First-principles data

K3MoF6 (Fm-3m), at p = 5 GPa; DFT-LDA; largest atomic spin magnetic moment: 2.290 μ_B
Mn2HgS3 (Imm2), in the ferromagnetic phase; r2SCAN meta-GGA; largest atomic spin magnetic moment: 4.429 μ_B
Ba4Ni9In13 (P-6m2); DFT (PBE); largest atomic spin magnetic moment: 0.000 μ_B
La3FeAl2O9 (Cmmm); DFT (PBEsol) (remark: doubtful); largest atomic spin magnetic moment: 1.129 μ_B
Cr2Mn3Fe (Amm2); DFT (PBE); largest atomic spin magnetic moment: 0.120 μ_B
ZnNi3O4 (R-3m), +1% equibiaxial strain in (0001); vdW-DF; largest atomic spin magnetic moment: 1.339 μ_B
V2AlO5 (Cmcm); PBE+U; largest atomic spin magnetic moment: 1.530 μ_B
Rb2MnHgF6 (I4/mmm); PBE+U; largest atomic spin magnetic moment: 4.620 μ_B
NbTi3O8 (C222), +1% equibiaxial strain in (001), other strain components zero; DFT (PBE); largest atomic spin magnetic moment: 0.128 μ_B; energy difference ΔE with respect to the unstrained lattice: 2.507 meV per atom; direction-averaged in-plane stress σ_ip (positive for tension): 3.499 GPa
NiAs-type MnSe (P63/mmc), -1% equibiaxial strain in (0001); DFT-LDA; largest atomic spin magnetic moment: 3.869 μ_B; energy difference ΔE with respect to the unstrained lattice: 1.264 meV per atom; direction-averaged in-plane stress σ_ip (positive for tension): -1.159 GPa
HfTiV2O8 (C222), using the HfTiZr2O8 cell parameters; r2SCAN meta-GGA; largest atomic spin magnetic moment: 0.956 μ_B
Sr3PdMnO6 (R-3c); PBE+U; largest atomic spin magnetic moment: 4.580 μ_B